Calculated properties

| formula | space group | system | theory | remark | result | experiment |
|---|---|---|---|---|---|---|
| Sr2HFCl2 | P-4m2 | - | GGA-PBEsol | without LO-TO splitting | maximum zone-center phonon frequency (no LO-TO splitting) 895 1/cm | - |
| PdRb₂F₃Cl | Amm2 | at the lattice parameters of K₂PdF₃Cl | HISS | - | calculated VBM–CBM gap 4.60 eV | - |
| chalcopyrite AlAgSe₂ | - | - | DD-RSH-CAM | - | calculated direct band gap 2.821 eV | band gap = 2.55 eV (chalcopyrite) |
| ZrZn₂N₂ | P3̄m1 | at the lattice parameters of Mg₂ZrN₂ | r²SCAN | - | density of states within about 0.2 eV of the Fermi energy 0.094 states/eV per atom | - |
| Nb₆CN₅ | P3̄1m | - | LDA | - | ΔHf -1.43 eV/atom | - |
| BaAgSiGe2 | I4mm | - | TASK | - | calculated VBM–CBM gap 0.00 eV | - |
| CdLiKSe₂ | P3m1 | - | GGA-PBEsol | - | ΔHf -1.00 eV/atom | - |
| ZrTeS₄ | P2/m | - | PET-OMat-S+D3(BJ) (machine-learned potential) | without LO-TO splitting | maximum zone-center phonon frequency (no LO-TO splitting) 313 1/cm | - |